CaCo4As12 (space group Im-3) / DFT (r2SCAN) / atomic volume: 16.9 A^3/atom
monoclinic Pd3LaBa4O12 (space group C2/m) / DFT (r2SCAN) / mean net atomic charge of Ba from Bader analysis: 1.62 e / mean net atomic charge of La from Bader analysis: 2.08 e / mean net atomic charge of Pd from Bader analysis: 1.48 e / mean net atomic charge of O from Bader analysis: -1.08 e
rhombohedral Pu3NpK4S8 (space group R-3m) / r²SCAN+rVV10 / mean net atomic charge of K from Bader analysis: 0.80 e / mean net atomic charge of Np from Bader analysis: 1.89 e / mean net atomic charge of Pu from Bader analysis: 1.81 e / mean net atomic charge of S from Bader analysis: -1.32 e
GaCrGeO6 (space group P42nm) / r²SCAN+U / worst-axis ρ0λ: 336 ×10⁻¹⁶ Ω m² / charge-current spin polarization Pj: 100 %
tetragonal Al4Ga2Ca (space group P42/mnm) / DFT (r2SCAN) (remark: metallic, and in good metals electrons carry most of the heat) / bulk-to-shear modulus ratio: 1.76 / speed of sound (longitudinal): 5.82 km s⁻¹ / transverse sound velocity: 3.31 km s⁻¹ / average sound velocity: 3.68 km s⁻¹ / Debye temp.: 412 K / minimum lattice contribution to the thermal conductivity: 0.98 W/m-K
tetragonal Cu2SrO4 (space group I41/a) / DFT (r2SCAN) / effective mass of holes in the a–b plane: 10 mₑ / hole effective mass along [001]: 9.8 mₑ
monoclinic zinc metaborate (space group C2/c) / DFT (r2SCAN) / B0: 136 GPa
monoclinic CrPbSeO6 (space group C2) / DFT (r2SCAN) / electron effective mass m*: 7.60 mₑ
LiNbO3-type zinc metatitanate / r²SCAN shifted to the HSE06 gap / refractive index perpendicular to the c axis at 589 nm: 2.33 / index of refraction along c at a wavelength of 589 nm: 2.21
triclinic Mn2TiV3P6O24 (space group P1) / r²SCAN+U / n(P 3p) per atom summed over filled states: 1.0 / centroid of the occupied P 3p PDOS (E_VBM = 0): -6.94 eV / n(O 2p) per atom summed over filled states: 5.0 / centroid of the occupied O 2p PDOS (E_VBM = 0): -4.72 eV
triclinic Ni2Mn3TiP6O24 (space group P1) / r²SCAN+U / elastic constant C44: 58.8 GPa / elastic constant C55: 61.5 GPa / elastic constant C66: 34.7 GPa / elastic constant C14: -0.2 GPa / elastic constant C15: 5.4 GPa / elastic constant C16: 1.8 GPa
orthorhombic OsK3H7 (space group Fmm2) / DFT (r2SCAN) / energy spacing of the two uppermost valence bands: 0.00 eV
Na2MnHf2Se6 (space group C2/m) / hybrid DFT (HSE06) / calculated min. direct gap: 1.91 eV / calculated electronic band gap Eg with SOC included: 1.90 eV
tetragonal Yb2SrSbBr3 (space group P4/mmm) / r²SCAN+rVV10 / mean Bader basin volume V_Bader of Sr: 18.9 Å3 / mean Bader basin volume V_Bader of Yb: 18.8 Å3 / mean Bader basin volume V_Bader of Sb: 48.4 Å3 / mean Bader basin volume V_Bader of Br: 41.1 Å3
monoclinic Ti3FeBi5O15 (space group P21) / r²SCAN+U / electric field gradient (EFG) Vzz at iron nuclei: 2.58 ×10²¹ V/m² / iron electric field gradient (EFG) asymmetry parameter: 0.68
cubic PtHgRb2Br6 (space group Fm-3m) / r²SCAN+rVV10 / mean Bader basin volume V_Bader of Rb: 30.9 Å3 / mean Bader basin volume V_Bader of Hg: 24.3 Å3 / mean Bader basin volume V_Bader of Pt: 17.2 Å3 / mean Bader basin volume V_Bader of Br: 35.5 Å3
hexagonal Pd12Ca (space group P6/mmm) / DFT (r2SCAN) / Fermi-level density of states: 1.24 per eV per atom
orthorhombic Au5Sr2Sb3 (space group Ibam) / r²SCAN+rVV10 / Sr 4d partial density of states at the Fermi level per eV per Sr atom: 0.31 / Au 5d partial density of states at the Fermi level per eV per Au atom: 0.091 / Sb 5s partial density of states at the Fermi level per eV per Sb atom: 0.039 / Sb 5p partial density of states at the Fermi level per eV per Sb atom: 0.39
NaNi2IO6 (space group R3) / r²SCAN+U / net spin moment: 0.00 Bohr magnetons per atom
orthorhombic RuI3Cl (space group Cmcm) / r²SCAN+rVV10 / mean Bader basin volume V_Bader of Ru: 15.6 Å3 / mean Bader basin volume V_Bader of I: 37.2 Å3 / mean Bader basin volume V_Bader of Cl: 29.1 Å3
tetragonal K2TeCl4 (space group I4/mmm) / r²SCAN+rVV10 / atomic volume: 29.8 A^3/atom
rhombohedral Al2GaGe (space group R3m) / DFT (r2SCAN) / atomic volume: 18.9 A^3/atom
tetragonal AlGa2Zr (space group I-4m2) / DFT (r2SCAN) / Ga–Al nearest-neighbor distance: 2.75 Å / Zr–Ga nearest-neighbor distance: 2.75 Å
PtGaTaO6 (space group P42nm) / DFT (r2SCAN) / shear modulus of elasticity: 101 GPa / Young modulus: 265 GPa / Poisson ratio (ν): 0.32 / density: 9.19 g/cm3 / K: 241 GPa / universal anisotropy: 2.1
orthorhombic AgEu2Si3 (space group Fddd) / DFT (r2SCAN) / Fermi-level density of states: 0.50 per eV per atom
tetragonal ZrHf2Si2 (space group P4/mbm) / DFT (r2SCAN) / n(Hf 5d) per atom summed over filled states: 3.2 / mean energy of the filled hafnium 5d states measured from the Fermi level: -2.10 eV / n(Zr 4d) per atom summed over filled states: 3.1 / mean energy of the filled zirconium 4d states measured from the Fermi level: -1.54 eV / n(Si 3p) per atom summed over filled states: 3.0 / mean energy of the filled silicon 3p states measured from the Fermi level: -3.19 eV
hexagonal InZn15 (space group P-6m2) / DFT (r2SCAN) / shortest Zn–Zn distance: 2.59 Å / Zn–In nearest-neighbor distance: 2.61 Å
monoclinic Sn2AuGeTe4 (space group P2/m) / r²SCAN+rVV10 / Drude plasma energy ħΩ_p: 4.14 eV / rms band velocity at the Fermi level: 8.09 ×10⁵ m/s / ρλ: 24.8 ×10⁻¹⁶ Ω m² / plasma frequency along the direction where it is lowest: 3.79 eV / ħω_p (max): 4.64 eV / ρλ product along the best axis: 20.7 ×10⁻¹⁶ Ω m²
orthorhombic SnAu3Ca2 (space group Fmmm) / DFT (r2SCAN) / mean net atomic charge of Ca from Bader analysis: 1.44 e / mean net atomic charge of Au from Bader analysis: -0.91 e / mean net atomic charge of Sn from Bader analysis: -0.17 e
rhombohedral AgPt3Mg4 (space group R-3m) / DFT (r2SCAN) / Mg–Pt nearest-neighbor distance: 2.70 Å / Mg–Ag nearest-neighbor distance: 2.77 Å
tetragonal Ga3Pt4YCa2 (space group P-4m2) / DFT (r2SCAN) / ΔHf: -0.98 eV/atom
Ba2Au2Sn3 (space group Cmcm) / DFT (r2SCAN) / Fermi-level density of states: 0.36 per eV per atom